DFT results

At the r²SCAN + Boltzmann transport with a constant mean free path level, IrO2 (space group P42/mnm) (r2SCAN structure) (remark: not checked against measurements) shows a transverse orbital magnetoresistance ratio averaged over three axes for field times mean free path of 100 T nm of 0.22 %, a transverse orbital magnetoresistance ratio averaged over three axes for field times mean free path of 1000 T nm of 11 %, an orbital Δρ/ρ (B ∥ I, three-axis average, Bℓ = 100 T nm) of 0.10 % and an orbital Δρ/ρ (B ∥ I, three-axis average, Bℓ = 1000 T nm) of 6.0 %.
According to r²SCAN + spin-orbit coupling + Boltzmann transport with a constant mean free path, ScPtGe (space group Pnma, no. 62) (structure optimized with r2SCAN, axes chosen so that c > a > b) (remark: not checked against measurements) has a transverse orbital magnetoresistance ratio averaged over three axes for field times mean free path of 100 T nm of 3.0 %, a transverse orbital magnetoresistance ratio averaged over three axes for field times mean free path of 1000 T nm of 70 %, an orbital Δρ/ρ (B ∥ I, three-axis average, Bℓ = 100 T nm) of 0.96 % and an orbital Δρ/ρ (B ∥ I, three-axis average, Bℓ = 1000 T nm) of 16 %.
At the r²SCAN + Boltzmann transport with a constant mean free path level, La$_{2}$NiGa$_{10}$ (space group I4/mmm, no. 139) (r2SCAN-optimized geometry) (remark: not checked against measurements) shows a transverse orbital magnetoresistance ratio averaged over three axes for field times mean free path of 100 T nm of 9.1 %, a transverse orbital magnetoresistance ratio averaged over three axes for field times mean free path of 1000 T nm of 200 %, an orbital Δρ/ρ (B ∥ I, three-axis average, Bℓ = 100 T nm) of 4.5 % and an orbital Δρ/ρ (B ∥ I, three-axis average, Bℓ = 1000 T nm) of 38 %.
According to r²SCAN + Boltzmann transport with a constant mean free path, Rh$_{2}$Al$_{9}$ (space group P2$_{1}$/c, no. 14) (relaxed using the r2SCAN functional, a the shortest axis and c the longest) (remark: not checked against measurements) has a transverse orbital magnetoresistance ratio averaged over three axes for field times mean free path of 100 T nm of 3.8 %, a transverse orbital magnetoresistance ratio averaged over three axes for field times mean free path of 1000 T nm of 72 %, an orbital Δρ/ρ (B ∥ I, three-axis average, Bℓ = 100 T nm) of 2.4 % and an orbital Δρ/ρ (B ∥ I, three-axis average, Bℓ = 1000 T nm) of 37 %.
According to r²SCAN + spin-orbit coupling + Boltzmann transport with a constant mean free path, Pt$_{5}$TlAs (space group P4/mmm, no. 123) (r2SCAN-optimized geometry) (remark: not checked against measurements) has a transverse orbital magnetoresistance ratio averaged over three axes for field times mean free path of 100 T nm of 1.1 %, a transverse orbital magnetoresistance ratio averaged over three axes for field times mean free path of 1000 T nm of 45 %, an orbital Δρ/ρ (B ∥ I, three-axis average, Bℓ = 100 T nm) of 0.30 % and an orbital Δρ/ρ (B ∥ I, three-axis average, Bℓ = 1000 T nm) of 13 %.
At the PBEsol + Boltzmann transport with a constant mean free path level, LiCu2Si (space group Fm-3m) (r2SCAN structure) (remark: not checked against measurements) shows a transverse orbital magnetoresistance ratio averaged over three axes for field times mean free path of 100 T nm of 0.61 %, a transverse orbital magnetoresistance ratio averaged over three axes for field times mean free path of 1000 T nm of 18 %, an orbital Δρ/ρ (B ∥ I, three-axis average, Bℓ = 100 T nm) of 0.33 % and an orbital Δρ/ρ (B ∥ I, three-axis average, Bℓ = 1000 T nm) of 13 %.
According to LAK + Boltzmann transport with a constant mean free path, Chevrel-phase NaMo$_{6}$Se$_{8}$ (r2SCAN-optimized geometry) (remark: not checked against measurements) has a transverse orbital magnetoresistance ratio averaged over three axes for field times mean free path of 100 T nm of 1.4 %, a transverse orbital magnetoresistance ratio averaged over three axes for field times mean free path of 1000 T nm of 37 %, an orbital Δρ/ρ (B ∥ I, three-axis average, Bℓ = 100 T nm) of 0.80 % and an orbital Δρ/ρ (B ∥ I, three-axis average, Bℓ = 1000 T nm) of 18 %.
At the HSE06 + Boltzmann transport with a constant mean free path level, BaPb$_{3}$ (space group R$\bar{3}$m, no. 166) (r2SCAN-optimized geometry) (remark: not checked against measurements) shows a transverse orbital magnetoresistance ratio averaged over three axes for field times mean free path of 100 T nm of 7.5 %, a transverse orbital magnetoresistance ratio averaged over three axes for field times mean free path of 1000 T nm of 130 %, an orbital Δρ/ρ (B ∥ I, three-axis average, Bℓ = 100 T nm) of 3.9 % and an orbital Δρ/ρ (B ∥ I, three-axis average, Bℓ = 1000 T nm) of 47 %.
According to HSE06 + Boltzmann transport with a constant mean free path, ordered Zr$_{0.5}$Ti$_{0.5}$Te$_{2}$ (space group P2/m, no. 10) (r2SCAN-relaxed structure, b < c < a) (remark: not checked against measurements; without dispersion, so weakly bound layers or chains may lie too far apart) has a transverse orbital magnetoresistance ratio averaged over three axes for field times mean free path of 100 T nm of 4.8 %, a transverse orbital magnetoresistance ratio averaged over three axes for field times mean free path of 1000 T nm of 120 %, an orbital Δρ/ρ (B ∥ I, three-axis average, Bℓ = 100 T nm) of 2.2 % and an orbital Δρ/ρ (B ∥ I, three-axis average, Bℓ = 1000 T nm) of 23 %.
According to PBEsol + Boltzmann transport with a constant mean free path, δ-Ni2Al3 (space group P-3m1) (r2SCAN structure) (remark: not checked against measurements) has a transverse orbital magnetoresistance ratio averaged over three axes for field times mean free path of 100 T nm of 0.74 %, a transverse orbital magnetoresistance ratio averaged over three axes for field times mean free path of 1000 T nm of 23 %, an orbital Δρ/ρ (B ∥ I, three-axis average, Bℓ = 100 T nm) of 0.32 % and an orbital Δρ/ρ (B ∥ I, three-axis average, Bℓ = 1000 T nm) of 6.6 %.
According to HSE06 + Boltzmann transport with a constant mean free path, CuCo2S4 (space group Fd-3m) (r2SCAN structure) (remark: not checked against measurements) has a transverse orbital magnetoresistance ratio averaged over three axes for field times mean free path of 100 T nm of 0.046 %, a transverse orbital magnetoresistance ratio averaged over three axes for field times mean free path of 1000 T nm of 1.4 %, an orbital Δρ/ρ (B ∥ I, three-axis average, Bℓ = 100 T nm) of 0.025 % and an orbital Δρ/ρ (B ∥ I, three-axis average, Bℓ = 1000 T nm) of 0.57 %.
According to PBEsol + Boltzmann transport with a constant mean free path, PtSbS (space group P2$_{1}$3, no. 198) (r2SCAN-optimized geometry) (remark: not checked against measurements) has a transverse orbital magnetoresistance ratio averaged over three axes for field times mean free path of 100 T nm of 1.8 %, a transverse orbital magnetoresistance ratio averaged over three axes for field times mean free path of 1000 T nm of 52 %, an orbital Δρ/ρ (B ∥ I, three-axis average, Bℓ = 100 T nm) of 0.69 % and an orbital Δρ/ρ (B ∥ I, three-axis average, Bℓ = 1000 T nm) of 17 %.
At the LAK + Boltzmann transport with a constant mean free path level, YZnAl (space group P6$_{3}$/mmc, no. 194) (r2SCAN-optimized geometry) (remark: not checked against measurements) shows a transverse orbital magnetoresistance ratio averaged over three axes for field times mean free path of 100 T nm of 2.7 %, a transverse orbital magnetoresistance ratio averaged over three axes for field times mean free path of 1000 T nm of 61 %, an orbital Δρ/ρ (B ∥ I, three-axis average, Bℓ = 100 T nm) of 1.2 % and an orbital Δρ/ρ (B ∥ I, three-axis average, Bℓ = 1000 T nm) of 23 %.
According to HSE06 + Boltzmann transport with a constant mean free path, Sr$_{2}$Rh$_{5}$B$_{4}$ (space group Fmmm, no. 69) (relaxed using the r2SCAN functional, a the shortest axis and c the longest) (remark: not checked against measurements) has a transverse orbital magnetoresistance ratio averaged over three axes for field times mean free path of 100 T nm of 1.2 %, a transverse orbital magnetoresistance ratio averaged over three axes for field times mean free path of 1000 T nm of 37 %, an orbital Δρ/ρ (B ∥ I, three-axis average, Bℓ = 100 T nm) of 0.63 % and an orbital Δρ/ρ (B ∥ I, three-axis average, Bℓ = 1000 T nm) of 19 %.
At the r²SCAN + Boltzmann transport with a constant mean free path level, Sr$_{3}$In$_{4}$Pb (space group Cmcm, no. 63) (relaxed using the r2SCAN functional, a the shortest axis and c the longest) (remark: not checked against measurements) shows a transverse orbital magnetoresistance ratio averaged over three axes for field times mean free path of 100 T nm of 4.2 %, a transverse orbital magnetoresistance ratio averaged over three axes for field times mean free path of 1000 T nm of 120 %, an orbital Δρ/ρ (B ∥ I, three-axis average, Bℓ = 100 T nm) of 1.1 % and an orbital Δρ/ρ (B ∥ I, three-axis average, Bℓ = 1000 T nm) of 13 %.
At the LAK + Boltzmann transport with a constant mean free path level, Pt$_{5}$Al$_{3}$ (space group Pbam, no. 55) (r2SCAN-optimized geometry with lattice parameters c < a < b) (remark: not checked against measurements) shows a transverse orbital magnetoresistance ratio averaged over three axes for field times mean free path of 100 T nm of 1.3 %, a transverse orbital magnetoresistance ratio averaged over three axes for field times mean free path of 1000 T nm of 38 %, an orbital Δρ/ρ (B ∥ I, three-axis average, Bℓ = 100 T nm) of 0.47 % and an orbital Δρ/ρ (B ∥ I, three-axis average, Bℓ = 1000 T nm) of 9.7 %.
At the LAK + Boltzmann transport with a constant mean free path level, MgRh6P4 (space group P-6m2) (r2SCAN structure) (remark: not checked against measurements) shows a transverse orbital magnetoresistance ratio averaged over three axes for field times mean free path of 100 T nm of 3.1 %, a transverse orbital magnetoresistance ratio averaged over three axes for field times mean free path of 1000 T nm of 79 %, an orbital Δρ/ρ (B ∥ I, three-axis average, Bℓ = 100 T nm) of 1.8 % and an orbital Δρ/ρ (B ∥ I, three-axis average, Bℓ = 1000 T nm) of 26 %.
According to r²SCAN + spin-orbit coupling + Boltzmann transport with a constant mean free path, LiMg$_{2}$Tl (space group Fm$\bar{3}$m, no. 225) (r2SCAN-optimized geometry) (remark: not checked against measurements; the lattice has imaginary phonons at 295 K in one or more functionals) has a transverse orbital magnetoresistance ratio averaged over three axes for field times mean free path of 100 T nm of 1.9 %, a transverse orbital magnetoresistance ratio averaged over three axes for field times mean free path of 1000 T nm of 64 %, an orbital Δρ/ρ (B ∥ I, three-axis average, Bℓ = 100 T nm) of 1.0 % and an orbital Δρ/ρ (B ∥ I, three-axis average, Bℓ = 1000 T nm) of 27 %.
At the HSE06 + Boltzmann transport with a constant mean free path level, LiNi$_{2}$Si (space group Fm$\bar{3}$m, no. 225) (r2SCAN-optimized geometry) (remark: not checked against measurements) shows a transverse orbital magnetoresistance ratio averaged over three axes for field times mean free path of 100 T nm of 0.74 %, a transverse orbital magnetoresistance ratio averaged over three axes for field times mean free path of 1000 T nm of 19 %, an orbital Δρ/ρ (B ∥ I, three-axis average, Bℓ = 100 T nm) of 0.13 % and an orbital Δρ/ρ (B ∥ I, three-axis average, Bℓ = 1000 T nm) of 3.8 %.
At the PBEsol + Boltzmann transport with a constant mean free path level, Ba (space group Fm$\bar{3}$m, no. 225) (r2SCAN-optimized geometry) (remark: not checked against measurements; the lattice has imaginary phonons at 295 K in one or more functionals) shows a transverse orbital magnetoresistance ratio averaged over three axes for field times mean free path of 100 T nm of 2.0 %, a transverse orbital magnetoresistance ratio averaged over three axes for field times mean free path of 1000 T nm of 90 %, an orbital Δρ/ρ (B ∥ I, three-axis average, Bℓ = 100 T nm) of 1.5 % and an orbital Δρ/ρ (B ∥ I, three-axis average, Bℓ = 1000 T nm) of 40 %.
According to LAK + Boltzmann transport with a constant mean free path, Ta2Se8I (space group I422) (r2SCAN structure) (remark: not checked against measurements; without dispersion, so weakly bound layers or chains may lie too far apart) has a transverse orbital magnetoresistance ratio averaged over three axes for field times mean free path of 100 T nm of 4.6 %, a transverse orbital magnetoresistance ratio averaged over three axes for field times mean free path of 1000 T nm of 48 %, an orbital Δρ/ρ (B ∥ I, three-axis average, Bℓ = 100 T nm) of 3.9 % and an orbital Δρ/ρ (B ∥ I, three-axis average, Bℓ = 1000 T nm) of 54 %.
According to r²SCAN + Boltzmann transport with a constant mean free path, SnP (space group I4mm) (r2SCAN structure) (remark: not checked against measurements) has a transverse orbital magnetoresistance ratio averaged over three axes for field times mean free path of 100 T nm of 0.33 %, a transverse orbital magnetoresistance ratio averaged over three axes for field times mean free path of 1000 T nm of 13 %, an orbital Δρ/ρ (B ∥ I, three-axis average, Bℓ = 100 T nm) of 0.068 % and an orbital Δρ/ρ (B ∥ I, three-axis average, Bℓ = 1000 T nm) of 2.8 %.
At the HSE06 + Boltzmann transport with a constant mean free path level, Mg$_{3}$Ir (space group P6$_{3}$cm, no. 185) (r2SCAN-optimized geometry) (remark: not checked against measurements) shows a transverse orbital magnetoresistance ratio averaged over three axes for field times mean free path of 100 T nm of 8.5 %, a transverse orbital magnetoresistance ratio averaged over three axes for field times mean free path of 1000 T nm of 110 %, an orbital Δρ/ρ (B ∥ I, three-axis average, Bℓ = 100 T nm) of 3.3 % and an orbital Δρ/ρ (B ∥ I, three-axis average, Bℓ = 1000 T nm) of 33 %.
According to LAK + Boltzmann transport with a constant mean free path, CsCl-type LaAg (space group Pm-3m) (r2SCAN structure) (remark: not checked against measurements; the lattice has imaginary phonons at 295 K in one or more functionals) has a transverse orbital magnetoresistance ratio averaged over three axes for field times mean free path of 100 T nm of 0.38 %, a transverse orbital magnetoresistance ratio averaged over three axes for field times mean free path of 1000 T nm of 19 %, an orbital Δρ/ρ (B ∥ I, three-axis average, Bℓ = 100 T nm) of 0.086 % and an orbital Δρ/ρ (B ∥ I, three-axis average, Bℓ = 1000 T nm) of 2.5 %.